B7As3Sb4 (R3), -3.6% biaxial strain in the (0001) plane, other dimensions held
functional: GGA-PBEsol
calculated smallest direct gap: 1.607 eV